{"compound": "elementary step SiN(CH3)2* → N(CH3)2* + Si* over the Ti5Si3(0001) facet terminated by both silicon and titanium", "method": "harmonic transition-state theory on RPBE//rev-vdW-DF2", "remark": "the program warned about an electronic state", "log10 of the forward rate coefficient in s⁻¹ at 200 °C": 5.0, "log10 of the forward rate coefficient in s⁻¹ at 300 °C": 6.5, "log10 of the forward rate coefficient in s⁻¹ at 400 °C": 7.6, "300 °C reverse rate constant per site at unit coverages, log10(k/s⁻¹)": 6.7}
{"compound": "initially bare Rh(111), after adsorbing 12.1 O per nm²", "system": "reaction O(g) → O(surface), 0.75 nm² cell", "method": "rev-vdW-DF2//r2SCAN+rVV10", "remark": "r2SCAN+rVV10 missed its lab check; a rebuilt layer, which a real surface needn't reach; r2SCAN+rVV10's magnetism here may be an artefact", "average ΔE of reaction over the coverage range from zero to the present coverage [eV]": -4.72}
{"compound": "reactant complex of the gas-phase protolysis WH2Cp2 + CH3C(O)OH → WH2(CH3C(O)O)Cp + CpH", "system": "total electron spin 0", "method": "ωB97X-D3(BJ)", "W-C bond length (bond that breaks during the reaction) [Å]": 2.23, "MBO(W–C) for the bond broken during the reaction": 2.50, "H-O bond length (bond that breaks during the reaction) [Å]": 0.99, "MBO(H–O) for the bond broken during the reaction": 0.89, "tungsten–oxygen distance for the bond that the reaction forms [Å]": 3.70, "W–O Mayer BO (bond made in the reaction)": 0.00}
{"compound": "V_O in a-In-W-O (In:W = 5:1)", "system": "site average", "method": "DD-PBE0", "remark": "a learned potential made the glass; not checked against measurements; only 12 of 24 sites gave a value; in r2SCAN it would probably ionise first at most sites; a larger cell would probably lower r2SCAN's barrier at some sites", "lowest single-step vacancy migration energy, charge state 0 [eV]": 1.47}
{"compound": "zinc blende GaN co-doped with 8.33% Ca and 8.33% Sn on the cation sites", "system": "zero stress, one Ga40Ca4Sn4N48 special quasirandom structure (SQS)", "method": "r2SCAN+rVV10", "Ga effective coordination number": 4.0, "mean bond length at Ga sites [Å]": 1.954, "Sn effective coordination number": 4.0, "mean bond length at Sn sites [Å]": 2.058, "Ca effective coordination number": 4.0, "mean bond length at Ca sites [Å]": 2.251}
{"compound": "amorphous Ga2O3", "system": "O atom (bonded to 3 Ga; 3.18 Å from the defect) at interstitial H (charge -1; as H on metal; nearest metals Ga at 1.6 Å, Ga at 2.5 Å, Ga at 3.0 Å, Ga at 3.2 Å and Ga at 3.3 Å)", "method": "LAK on r2SCAN geometries", "remark": "such values missed their lab check; a learned potential made the glass; usually not the lowest form at this charge; includes a lasting rearrangement of the glass; the sign means little, as η is near 1", "oxygen-17 quadrupolar coupling C_Q [MHz]": -4.73}
{"compound": "amorphous In-Ga oxide (In:Ga = 1:5)", "system": "O atom (bonded to 1 In and 2 Ga; 3.84 Å from the defect) at interstitial H (charge -1; as a hydroxyl; nearest metals Ga at 2.4 Å, Ga at 2.7 Å, In at 2.7 Å, Ga at 2.8 Å and In at 3.2 Å)", "method": "DFT (r2SCAN)", "remark": "not checked against measurements; a learned potential made the glass; it may ionize in a larger cell; metals trap two of the electrons, and in HSE06 such forms are almost never as stable as charge +1; without the cell's charged background, about 0.2 eV higher per unit of positive charge; with the core hole its sign may differ", "initial-state oxygen 1s core-electron binding energy minus its mean value in the film without defects [eV]": -0.32, "initial-state O 1s core-level binding energy shift relative to the same atom in the defect-free structure [eV]": 0.04}
{"compound": "the reaction MoO(OH)Cl2* → MoOCl2* + OH* on Mo/Si-terminated tetragonal MoSi2(110)", "method": "rev-vdW-DF2", "remark": "this method puts whole depositions too far uphill", "ΔE_rxn (species adsorbed separately) [eV]": 0.05}
{"compound": "amorphous InZnO_x (In/Zn = 1/3)", "system": "O atom (of those within 4 Å) whose 1s level changes most at interstitial H (charge -1)", "method": "DFT (r2SCAN)", "remark": "such values missed their lab check; a learned potential made the glass; some sites may ionize in a larger cell; some sites aren't minima in HSE06; some sites include a lasting rearrangement of the glass; most sites probably have a lower form", "¹⁷O quadrupole coupling constant magnitude C_Q averaged over the 5 sites where the ¹⁷O bonds to 4 Zn [MHz]": 2.85}
{"compound": "Si (silicon)", "space_group": "Fd-3m, No. 227", "system": "ordered alloy with Te substituting for 1 of 16 Si atoms, Si15Te (R3m), uncharged cell, pure shear stress on (111) along [11-2], other stresses zero", "method": "DFT (r2SCAN)", "remark": "the structure may change to another form before the highest stress; the cell distorts with no load, and only one orientation of that was followed; a metastable form, as the cell has a lower one with no load", "strain energy at 31.5% shear strain [meV/atom]": 151.1, "strain energy at 35% shear strain [meV/atom]": 184.3, "strain energy at 38.5% shear strain [meV/atom]": 219.3, "strain energy at 42% shear strain [meV/atom]": 255.4, "strain energy at 45.5% shear strain [meV/atom]": 291.9}
{"compound": "rhombohedral lanthanum aluminum oxide", "system": "vacancy–Hf complex (VLa–HfAl), charge -2, atom: Hf with 6 O at 1.97 to 2.07 Å, part of the defect", "method": "HSE06 ΔSCF on r2SCAN geometries", "remark": "such values missed their lab check, which had only other elements; the frozen core may make Hf's shifts 10 to 20% too large", "Hf 4f binding energy minus that of hafnium substituting for aluminum in charge state +1 [eV]": -0.36}
{"compound": "second transition state in the aqueous cleavage of the Si-Sb bond of SiF3-SbH2 (a cluster model of antimony-doped silicon) by OH⁻", "system": "3 further explicit waters, etchant at 1 mol/L, associative path; at this point: Si-Sb breaks", "method": "ωB97M-V/SMD//B3LYP-D4", "Wiberg bond index of the Si–Sb bond to the leaving group": 0.18, "q_IAO(central Si) [e]": 2.05, "IAO atomic charge on the departing Sb atom [e]": -0.54}
{"compound": "Zn3MgSe4", "space_group": "P-43m, No. 215", "system": "W at the Mg position (WMg), ordered alloy", "method": "r2SCAN with HSE06 band edges", "lowest charge state that is stable [e]": 0.00}
{"compound": "amorphous 1:3:6 indium-gallium-zinc oxide", "system": "O atom (neighbours Zn at 1.85 Å (which has 3 O), Ga at 1.96 Å (5 O), Zn at 1.98 Å (4 O), Zn at 2.10 Å (4 O); 3.27 Å from the defect) at an O vacancy (charge 0; the missing O was bonded to 4 Zn; nearest metals Zn at 1.6 Å, Zn at 1.8 Å, Zn at 1.9 Å, Zn at 2.6 Å and Ga at 3.5 Å)", "method": "r2SCAN with half a core hole", "remark": "such values missed their lab check; a learned potential made the glass", "chemical shift of the O K absorption edge onset vs. the same atom with the defect absent [eV]": -0.20, "O K-edge NEXAFS centroid shift referenced to the same atom without the defect [eV]": 0.09}
{"compound": "W(C6H6)2 (g) + 9 CH3OH (g) = W (s) + 9 CO (g) + 12 CH4 (g)", "method": "ωB97M(2) with measured sublimation enthalpies", "remark": "the same calculation in ωB97M-V missed its lab check", "ΔH_298K for the reaction [eV]": -4.42}
{"compound": "gas-phase dissociative electron attachment e⁻ + CoCp(CO)(py) → CoCp(py)⁻ + CO", "system": "py: pyridine", "method": "ωB97M-V//ωB97X-D3(BJ)", "remark": "not checked against measurements; a ground state's spin is unsure; spin-contaminated", "thermodynamic threshold (T = 0 K) [eV]": 0.38}